a (1 1 0)-oriented NaBS2 surface (space group P21/c, no. 14) (8.5 Å film) was studied in DFT (PBEsol), where its mean NN distance equals 1.999 Å, its separation of the film's two opposite outermost atomic planes equals 6.014 Å and its smallest interatomic separation equals 1.656 Å.
Within DFT (r2SCAN), the (110) surface of ScAlN2 (space group P4/mmm) (15.0 Å film) is found to have an electron affinity χ of 2.22 eV.
Within DFT-LDA, a (11-20)-oriented In3NP2 surface (space group P3m1, no. 156) (5.9 Å film) is found to have an electron affinity χ of 4.76 eV.
Al3NiCoIr (space group P4mm, no. 99) was studied in DFT (PBEsol), where its second-order elastic constant C13 equals 161.3 GPa, its second-order elastic constant C33 equals 266.5 GPa, its second-order elastic constant C44 equals 135.2 GPa, its largest local magnetic moment (spin contribution) equals 0.469 μB and its Hill-averaged Poisson ratio equals 0.281.
Within PBE+D3(BJ), the (11-20) surface of Ga3PAsSb (space group P3m1) (8.1 Å film) is found to have an ionisation energy of 4.76 eV.
a (1 1 0)-oriented ReMoS2Te2 surface (space group Imm2, no. 44) (15.0 Å film) was studied in r2SCAN+rVV10, where its density of states within about 0.2 eV of the Fermi energy equals 0.288 states/eV per atom.
Within DFT (PBE), a (11-20)-oriented CuLaOS surface (space group P-6m2, no. 187) (6.0 Å film) is found to have an ionisation energy of 3.63 eV.
a (0 0 1)-oriented CuP2 surface (space group P21/c, no. 14) (6.8 Å film) was studied in DFT (PBEsol), where its surface energy σ equals 1.36 J m-2.
Within DFT (PBEsol), L11 CuNi (remark: doubtful) is found to have a density of states within about 0.2 eV of the Fermi energy of 0.815 states/eV per atom.
Within rev-vdW-DF2, a sheet of CoI2 (space group P-3m1) (2 layers) is found to have a calculated VBM–CBM gap of 0.00 eV.
Within DFT (PBE), a (0 0 1)-oriented body-centered cubic Nb surface (6.6 Å film) is found to have a mean NN distance of 2.780 Å, a separation of the film's two opposite outermost atomic planes of 4.656 Å and a smallest interatomic separation of 2.780 Å.
A two-dimensional crystal of ZrHf3Se8 (space group P2/m, no. 10) (2 layers) was studied in DFT (PBEsol), where its electron affinity χ equals 5.19 eV.